DFT results

When a germanium-for-nitrogen substitution (Ge_N) in 2H-aluminum nitride (N↑ − N↓ equivalent to 3 μB at q = +2 and 2 μB at q = +1) is calculated with DD-r2SCAN (remark: such values missed their lab check), the vertical emission energy for recombination of a conduction band electron with the defect in charge state +2 is 3.62 eV, the vertical optical transition energy for electron ionization at q = +1 is 5.17 eV, the vertical luminescence energy for valence-band hole capture, initial defect charge +1 is 1.47 eV and the vertical valence-band-to-defect transition energy, initial charge +2 is 3.03 eV. We ran DD-r2SCAN on a beryllium-for-carbon substitution (Be_C) in 4H-silicon carbide (k configuration on the C sublattice, M(q = +1) = 3 μ_B, M(q = 0) = 2 μ_B) (remark: one charge is never the lowest (negative U); the same atoms are lower as another defect; the spin is unsure; such values missed their lab check) and found that its vertical emission energy for recombination of a conduction band electron with the defect in charge state +1 is 1.78 eV, its vertical optical transition energy for electron ionization at q = 0 is 2.72 eV, its vertical luminescence energy for valence-band hole capture, initial defect charge 0 is 0.78 eV and its vertical valence-band-to-defect transition energy, initial charge +1 is 1.73 eV. When the ruthenium interstitial (Ru_i) in m-hafnium oxide (N↑ − N↓ equivalent to 2 μB at q = +2 and 1 μB at q = +1) is calculated with DD-r2SCAN (remark: the spin is unsure; such values missed their lab check), the vertical emission energy for recombination of a conduction band electron with the defect in charge state +2 is 2.48 eV and the vertical optical transition energy for electron ionization at q = +1 is 4.29 eV. We ran HSE06 on a sulfur-for-nitrogen substitution (S_N) in β-silicon nitride (P63/m, #176) (at the N site with 3 Si neighbors (average distance 1.74 Å), spin moment 1 μB in the -2 charge state and 0 μB in the -3 charge state, with the -2 charge state in a metastable structure) (remark: it has rearranged away from the named sites; one charge is never the lowest (negative U); such energies were too low in their lab check) and found that its vertical emission energy for recombination of a conduction band electron with the defect in charge state -2 is 0.27 eV, its vertical optical transition energy for electron ionization at q = -3 is 2.79 eV, its vertical luminescence energy for valence-band hole capture, initial defect charge -3 is 2.98 eV and its vertical valence-band-to-defect transition energy, initial charge -2 is 5.50 eV. We ran HSE06 on an iron-for-indium substitution (Fe_In) in bixbyite indium oxide (Ia-3, #206) (at the In site with 6 O neighbors (average distance 2.18 Å), spin moment 3 μB in the +2 charge state and 4 μB in the +1 charge state, with the +1 charge state in a metastable structure) (remark: a lower electronic state was found; such energies were too low in their lab check) and found that its vertical emission energy for recombination of a conduction band electron with the defect in charge state +2 is 1.13 eV. When a sodium-for-gallium substitution (Na_Ga) in wurtzite gallium nitride (N↑ − N↓ equivalent to 1 μB at q = -1 and 0 μB at q = -2) is calculated with HSE06 (remark: such energies were too low in their lab check), the vertical emission energy for recombination of a conduction band electron with the defect in charge state -1 is 1.34 eV, the vertical optical transition energy for electron ionization at q = -2 is 2.46 eV, the vertical luminescence energy for valence-band hole capture, initial defect charge -2 is 0.76 eV and the vertical valence-band-to-defect transition energy, initial charge -1 is 1.88 eV. When a cobalt-for-silicon substitution (Co_Si) in zinc-blende SiGe (ordered-alloy cell, N↑ − N↓ equivalent to 1 μB with defect charge 0 and 2 μB with defect charge -1) is calculated with HISS (remark: may be a broken-symmetry spin state; such values missed their lab check), the vertical emission energy for recombination of a conduction band electron with the defect in charge state 0 is 0.84 eV, the vertical optical transition energy for electron ionization at q = -1 is 1.05 eV, the vertical luminescence energy for valence-band hole capture, initial defect charge -1 is 0.30 eV and the vertical valence-band-to-defect transition energy, initial charge 0 is 0.51 eV. When a tellurium substitutional (Te_Si) in diamond cubic silicon (Fd-3m, #227) (N↑ − N↓ equivalent to 0 μB at q = +2 and 1 μB at q = +1) is calculated with r2SCAN (remark: such energies were too low in their lab check), the vertical emission energy for recombination of a conduction band electron with the defect in charge state +2 is 0.36 eV, the vertical optical transition energy for electron ionization at q = +1 is 0.41 eV, the vertical luminescence energy for valence-band hole capture, initial defect charge +1 is 0.37 eV and the vertical valence-band-to-defect transition energy, initial charge +2 is 0.42 eV.